Simulation summary

Within DFT (PBEsol), IrRh2Pt12 (space group I4/m, No. 87) (at 20 GPa) (remark: doubtful) is found to have a n(589 nm) of 2.085.
Within r2SCAN meta-GGA, Au2Ag2Ga (space group P4/mbm) (-3% uniaxial strain along [110]) is found to have a n(589 nm) of 0.848 and an extinction coefficient k at 193 nm of 1.439.
Sr3TiFe2O9 (space group P4/mmm, No. 123) was studied in r2SCAN meta-GGA, where its n(589 nm) equals 2.782, its n(193 nm) equals 1.421 and its extinction coefficient k at 193 nm equals 0.787.
TaNbRh6 (space group P4/mmm, No. 123) (-4.5% biaxial strain in the (001) plane) was studied in DFT (PBEsol) (remark: doubtful: two programs disagree under PBEsol), where its n(589 nm) equals 4.646.
Within r2SCAN meta-GGA, Ti3Fe4Ga (space group P4/mmm, No. 123) (+4.5% biaxial strain in the (001) plane) (remark: doubtful: two programs disagree under PBEsol) is found to have a n(589 nm) of 4.799, an extinction coefficient k at 589 nm of 3.330 and an extinction coefficient k at 193 nm of 2.083.
Within MS-PBEl, Hf4Si2AsS (space group P-6m2) (remark: doubtful) is found to have a n(589 nm) of 2.953 and an extinction coefficient k at 589 nm of 2.888.
MgCuSTe (space group P4/mmm, No. 123) (at 3 GPa) was studied in r2SCAN meta-GGA, where its n(589 nm) equals 1.110, its extinction coefficient k at 589 nm equals 0.901, its n(193 nm) equals 2.100 and its extinction coefficient k at 193 nm equals 1.752.
LaTeO (space group Cmce, No. 64) was studied in r2SCAN+rVV10 (remark: doubtful), where its n(589 nm) equals 3.165 and its extinction coefficient k at 589 nm equals 1.680.
ZrTaNb (space group P3m1) (-3.6% biaxial strain in the (0001) plane) was studied in DFT (PBEsol) (remark: doubtful: two programs disagree under PBEsol), where its n(589 nm) equals 2.467.
Within HSE06 hybrid DFT, Pb4HgSeTe4 (space group I4/mmm, No. 139) (remark: doubtful) is found to have a n(589 nm) of 5.875.
Within r2SCAN meta-GGA, L10 NbIr (remark: doubtful: two programs disagree under PBEsol) is found to have a n(589 nm) of 4.721.
Ta7Ni (space group I4/mmm) was studied in r2SCAN meta-GGA (remark: doubtful: two programs disagree under PBEsol), where its n(589 nm) equals 2.739 and its extinction coefficient k at 589 nm equals 3.970.
Re3Fe3Ga2 (space group Pmmm, No. 47) was studied in DFT (PBEsol), where its n(589 nm) equals 3.686 and its n(193 nm) equals 1.704.
Within DFT (PBEsol), CuNiAgIn (space group Pmm2, No. 25) (remark: doubtful) is found to have a n(589 nm) of 2.269.
Within r2SCAN meta-GGA, AlB2-type titanium diboride (remark: doubtful) is found to have a n(589 nm) of 3.362.
Within r2SCAN50, Rb2SnSeTe (space group P21/m, No. 11) is found to have a n(589 nm) of 2.263, an extinction coefficient k at 589 nm of 0.000, a n(193 nm) of 2.177 and an extinction coefficient k at 193 nm of 1.026.
Within r2SCAN meta-GGA, NiPt3Si8 (space group Pm-3m) (remark: doubtful) is found to have a n(589 nm) of 3.525 and an extinction coefficient k at 589 nm of 1.540.
Within r2SCAN50, Na2SnSeTe (space group P21/m, No. 11) is found to have a n(589 nm) of 2.497, an extinction coefficient k at 589 nm of 0.000, a n(193 nm) of 1.746 and an extinction coefficient k at 193 nm of 1.254.
Within r2SCAN meta-GGA, CuVO3 (space group Im-3) (+1.6% biaxial strain in the (111) plane) is found to have a n(589 nm) of 1.515, a n(193 nm) of 1.671 and an extinction coefficient k at 193 nm of 1.117.
B2 NiTi (space group Pm-3m, No. 221) (at 4 GPa) was studied in r2SCAN meta-GGA (remark: doubtful: two programs disagree under PBEsol), where its n(589 nm) equals 2.897.
Within r2SCANh, Sn2MgO3 (space group Pmn21, No. 31) (+2% biaxial strain in the (001) plane) (remark: doubtful) is found to have a n(589 nm) of 2.516.
SrCoHgGa2 (space group P4/mmm, No. 123) was studied in r2SCAN meta-GGA (remark: doubtful: two programs disagree under PBEsol), where its n(589 nm) equals 4.435.
Within DFT (PBEsol), VMo3 (space group Fm-3m, No. 225) (at 7.5 GPa) (remark: doubtful: two programs disagree under PBEsol) is found to have a n(589 nm) of 3.602, an extinction coefficient k at 589 nm of 3.576 and an extinction coefficient k at 193 nm of 2.940.
WSn2O6 (space group P42/mnm, No. 136) was studied in HLE17, where its n(589 nm) equals 1.312, its n(193 nm) equals 1.764 and its extinction coefficient k at 193 nm equals 0.980.